First-principles data

## NaCd2InSe4 (space group I-42m)
HLE16 results
hole effective mass (harmonic mean over directions): 0.710 mₑ

## SrGe2S3 (space group P-3m1)
DFT-r2SCAN results
hole effective mass (harmonic mean over directions): 0.263 mₑ